First-principles data

- Rb4PbO3 (space group Pbca): r2SCAN meta-GGA electric field gradient V_zz at Pb -25.9 ×10²¹ V/m², electric field gradient asymmetry η at the lead nucleus 0.10